DFT results

The (1 0 0) facet of tetragonal MgGa2GeN4 in I-42m (6.9 Å thin film) was studied in r²SCAN+SOC, where its ionization potential equals 5.98 eV.
Within HSE06, a neutral Te vacancy (site 3 of 9) in a sheet of Sc2Bi2Sb2Te9 (30-atom supercell) is found to have a computed widest gap near the Fermi level of 0.361 eV and a computed gap between filled and empty levels of 0.282 eV.
Within PET-OMAD-S (machine-learned potential), orthorhombic TiNbMo5 in Fmm2 is found to have a shear modulus (Hill average) of 61.91 GPa, a Young's modulus (Hill average) of 168.8 GPa, a Poisson's ratio (Hill average) of 0.363, a longitudinal speed of sound in a polycrystal of 5.543 km/s, a transverse speed of sound in a polycrystal of 2.569 km/s and an elastic Debye temperature of 344.1 K.
Within PBEsol, F substituting for O (3-fold site) in rhombohedral Ni5O8 in R-3m (1 out of 16) (remark: doubtful) is found to have a density of states within about 0.4 eV of the Fermi level of 0.434 states/eV per atom, a spin polarisation near the Fermi level of 16.08 %, a net spin moment of the cell of 1.018 μB and a largest spin moment on one atom of 1.339 μB.
tetragonal LaAgSb2 in P4/nmm was studied in PBEsol, where its formation energy equals -0.78 eV/atom.
Within r²SCAN, the (11-20) facet of rhombohedral GdCuO2 in R-3m (5.4 Å thin film) is found to have a magnetic moment of 1.75 μB/atom.
Within PET-OMat-S (machine-learned potential), the (0 0 1) facet of monoclinic Ca3Pd4Bi2 in C2/m (8.9 Å thin film) is found to have a surface energy of 0.67 J/m2.
Se substituting for Br (site 2 of 2) in rhombohedral RbK2SbBr6 in R3 (1 out of 18) was studied in r²SCAN, where its computed widest gap near the Fermi level equals 2.654 eV and its computed gap between filled and empty levels equals 0.475 eV.
A neutral Ni vacancy (12-fold site) in trigonal Zr3Ni4Si2 in P31m (27-atom supercell) was studied in HSE06, where its density of states within about 0.4 eV of the Fermi level equals 0.547 states/eV per atom.
Within PBEsol, the (11-20) surface of Hf2ZnC in R-3m (4.9 Å film) is found to have a surface energy of 2.50 J/m2.
Within r²SCAN, Ga substituting for Si (site 6 of 9) in trigonal Sn2Si9C in P3m1 (1 out of 27) is found to have a density of states within about 0.4 eV of the Fermi level of 0.069 states/eV per atom.
Within rMS-RPBEl, the (1 1 0) facet of tetragonal Mg2ZrRh in P4mm (4.6 Å thin film) is found to have a computed band gap of 0.00 eV.
Within r²SCAN, a neutral Be vacancy in tetragonal BeCu2Cl4 in I-42m (35-atom supercell) is found to have a net spin moment of the cell of 2 μB and a largest spin moment on one atom of 0.184 μB.
Within r²SCAN, Sn substituting for In in cubic Ti3InN in Pm-3m (1 out of 8) (remark: doubtful: the moment doesn't fit the electron count, so bands are partly filled on this k-mesh) is found to have a net spin moment of the cell of 2.144 μB and a largest spin moment on one atom of 0.504 μB.
The (1 0 0) facet of tetragonal V5GaAl2 in I4/mmm (5.5 Å thin film) was studied in HISS, where its work function equals 4.37 eV.
Within optB88-vdW, Nb2MoSi in P42/mmc is found to have a density of states within about 0.4 eV of the Fermi level of 0.697 states/eV per atom.
The (11-20) facet of trigonal In2GeSTe2 in P3m1 (8.3 Å thin film) was studied in PBEsol, where its density of states within about 0.2 eV of the Fermi level equals 0.298 states/eV per atom.
Within LDA, orthorhombic Sr3Hf2O7 in Ccce (remark: doubtful: it includes the strain energy of another functional's geometry) is found to have a formation energy of -3.68 eV/atom.
Bi substituting for Sn in tetragonal PtPd9Sn2 in P4/mmm (1 out of 4) was studied in vdW-DF-cx, where its density of states within about 0.4 eV of the Fermi level equals 0.958 states/eV per atom.
A neutral Ir vacancy (next to 4 Ir and 8 Rh) in tetragonal Ir3Rh2 in I4/mmm (25-atom supercell, Rh-rich conditions) was studied in optB88-vdW (remark: doubtful: it includes the strain energy of another functional's geometry), where its formation energy equals 1.30 eV.
Pt substituting for Y in CrB-type YSi (x_Pt = 6.25%) was studied in HSE06, where its density of states within about 0.4 eV of the Fermi level equals 0.415 states/eV per atom.
Within r²SCAN, tetragonal MgYPt2 in P4/mmm (remark: doubtful: it relaxed to a cell whose proportions differ from the given one's by over 8%; without LO-TO splitting) is found to have a highest zone-center phonon of 298 cm-1.
Within r²SCAN, tetragonal Hf4MoPd3 in P4/mmm is found to have a density of states within about 0.2 eV of the Fermi level of 0.827 states/eV per atom.
The (0 0 1) facet of orthorhombic La2HfZrPt2 in Ibam (7.0 Å thin film) was studied in r²SCAN, where its surface energy equals 1.39 J/m2.
Within r²SCANh, As substituting for Cu in MgCu2SiS4 in Pmn21 (1 in 8) is found to have a computed widest gap near the Fermi level of 2.265 eV and a computed gap between filled and empty levels of 2.265 eV. Experimentally, undoped MgCu2SiS4 (orthorhombic, Pmn21) has a band gap of 3.2 eV.
Within optB88-vdW, a neutral Nb vacancy in a sheet of NbMoSe4 (36-atom supercell) is found to have a density of states within about 0.4 eV of the Fermi level of 0.457 states/eV per atom.
orthorhombic TaRuSi in Pnma was studied in BEEF-vdW (remark: doubtful: it includes the strain energy of another functional's geometry), where its formation energy equals -0.65 eV/atom.
Within PBEsol, a (100)-oriented slab of Fr4OCl2 (approximately 14 Å thick, indexed in the unit cell of the ordered structure) is found to have a computed smallest direct gap of 0.399 eV.
tetragonal Mn3Fe4 in I4/mmm was studied in PET-OMat-S (machine-learned potential), where its lowest optical phonon at the zone centre (negative if imaginary) equals 121.5 cm⁻¹.
The (010) surface of HfZr3S6 in C2/m (5.3 Å film) was studied in HSE06 (remark: doubtful: it includes the strain energy of another functional's geometry), where its surface energy equals 0.56 J/m2.
Within HSE06, a (110)-oriented slab of BAs (~12 Å thick) is found to have a computed band gap of 0.88 eV.
Within HISS, tetragonal Mg4GaSn3 in P4/mmm (remark: doubtful) is found to have a density of states within about 0.4 eV of the Fermi level of 0.378 states/eV per atom.